DFT results

HSE06 on r2SCAN geometries predicts that an O atom (bonded to 3 In and 1 Ga at 1.92 to 2.27 Å) in low-density amorphous structure of InGaZnO₄ at 5.53 grams per cubic centimetre (defect-free, melt-quenched sample 3) (remark: such values missed their lab check; a learned potential made the glass) has a ¹⁷O NMR quadrupolar coupling parameter C_Q of 1.48 MHz. LAK on r2SCAN geometries gives an O atom (bonded to 2 Ga and 1 Zn at 1.86 to 1.98 Å) (the lower in coupling of 2 such) in amorphous 1:3:2 indium-gallium-zinc oxide (defect-free, melt-quenched sample 4) (remark: such values missed their lab check; a learned potential made the glass) a ¹⁷O NMR quadrupolar coupling parameter C_Q of 3.51 MHz. LAK on r2SCAN geometries predicts that an O atom (bonded to 1 In and 2 Ga; 2.70 Å from the defect) at an O vacancy holding one H (charge +1; as H on metal; the missing O was bonded to 2 In and 1 Ga; nearest metals Ga at 1.7 Å, In at 2.1 Å, In at 3.3 Å, In at 3.5 Å and Ga at 3.6 Å) in amorphous 2:3:1 indium-gallium-zinc oxide (remark: such values missed their lab check; a learned potential made the glass) has a ¹⁷O NMR quadrupolar coupling parameter C_Q of 2.91 MHz. HSE06 on r2SCAN geometries predicts that an O atom (bonded to 3 Ga; 2.44 Å from the defect) at interstitial H (charge -1; as a hydroxyl; nearest metals Ga at 2.5 Å, Ga at 2.6 Å, Ga at 2.6 Å, Ga at 2.7 Å and Ga at 3.0 Å) in amorphous Ga2O3 (remark: such values missed their lab check; a learned potential made the glass; metals trap two of the electrons, and in HSE06 such forms are almost never as stable as charge +1) has a ¹⁷O NMR quadrupolar coupling parameter C_Q of 4.85 MHz. DFT-r2SCAN predicts that an O atom (bonded to 1 Ga and 3 Zn; 3.52 Å from the defect) at an O vacancy holding one H (charge -1; as H on metal; the missing O was bonded to 1 In, 1 Ga and 2 Zn; nearest metals Ga at 1.9 Å, Zn at 2.0 Å, Zn at 2.3 Å, In at 2.9 Å and Zn at 3.5 Å) in amorphous 1:3:6 indium-gallium-zinc oxide (remark: such values missed their lab check; a learned potential made the glass; it may ionize in a larger cell; metals trap two of the electrons, and in HSE06 such forms are almost never as stable as charge +1) has a ¹⁷O NMR quadrupolar coupling parameter C_Q of 3.28 MHz and an asymmetry parameter of the nuclear quadrupole interaction of 0.69. DFT-r2SCAN gives an O atom (bonded to 3 Ga; 2.76 Å from the defect) at an O vacancy (charge 0; the missing O was bonded to 3 Ga; nearest metals Ga at 1.5 Å, Ga at 1.6 Å, Ga at 2.3 Å, In at 3.1 Å and Ga at 3.4 Å) in amorphous indium gallium oxide with an atomic In:Ga ratio of 1:5 (remark: such values missed their lab check; a learned potential made the glass) a ¹⁷O NMR quadrupolar coupling parameter C_Q of 5.91 MHz and an asymmetry parameter of the nuclear quadrupole interaction of 0.34. DFT-r2SCAN gives an O atom (bonded to 1 In, 1 Ga and 1 Zn at 1.79 to 2.15 Å) in amorphous 2:1:1 indium-gallium-zinc oxide (defect-free, melt-quenched sample 5) (remark: such values missed their lab check; a learned potential made the glass) a ¹⁷O NMR quadrupolar coupling parameter C_Q of 4.40 MHz and an asymmetry parameter of the nuclear quadrupole interaction of 0.46. DFT-r2SCAN gives an O atom (bonded to 2 In and 2 Zn; 3.17 Å from the defect) at an O vacancy (charge 0; the missing O was bonded to 2 In and 2 Zn; nearest metals Zn at 1.7 Å, In at 1.8 Å, In at 2.5 Å, Zn at 2.6 Å and Zn at 3.5 Å) in amorphous 1:1:2 indium-gallium-zinc oxide (remark: such values missed their lab check; a learned potential made the glass; the sign means little, as η is near 1) a ¹⁷O NMR quadrupolar coupling parameter C_Q of -0.99 MHz and an asymmetry parameter of the nuclear quadrupole interaction of 0.90. DFT-r2SCAN predicts that an O atom (bonded to 2 In and 1 Ga at 1.87 to 2.16 Å) in amorphous 2:2:1 indium-gallium-zinc oxide (defect-free, melt-quenched sample 1) (remark: such values missed their lab check; a learned potential made the glass) has a ¹⁷O NMR quadrupolar coupling parameter C_Q of 5.11 MHz and an asymmetry parameter of the nuclear quadrupole interaction of 0.55. LAK on r2SCAN geometries predicts that an O atom (bonded to 1 In, 1 Ga and 2 Zn; 3.08 Å from the defect) at an O vacancy (charge +2; the missing O was bonded to 2 In, 1 Ga and 1 Zn; nearest metals Ga at 2.0 Å, In at 2.1 Å, In at 2.5 Å, Zn at 2.6 Å and Zn at 3.2 Å) in amorphous In-Ga-Zn oxide (In:Ga:Zn = 4:2:3) (remark: such values missed their lab check; a learned potential made the glass) has a ¹⁷O NMR quadrupolar coupling parameter C_Q of 2.96 MHz. DFT-r2SCAN predicts that an O atom (bonded to 4 Zn; 3.40 Å from the defect) at an O vacancy (charge +2; the missing O was bonded to 4 Zn; nearest metals Zn at 2.1 Å, Zn at 2.5 Å, Zn at 2.6 Å, Zn at 2.7 Å and Zn at 3.7 Å) in amorphous indium zinc oxide with an atomic In:Zn ratio of 1:5 (remark: such values missed their lab check; a learned potential made the glass; includes a lasting rearrangement of the glass) has a ¹⁷O NMR quadrupolar coupling parameter C_Q of -2.59 MHz and an asymmetry parameter of the nuclear quadrupole interaction of 0.35. r2SCAN with semicore states predicts that an O atom (bonded to 3 In and 1 Ga at 1.86 to 2.59 Å) in amorphous indium gallium oxide with an atomic In:Ga ratio of 1:1 (defect-free, melt-quenched sample 2) (remark: such values missed their lab check; a learned potential made the glass) has a ¹⁷O NMR quadrupolar coupling parameter C_Q of 3.20 MHz.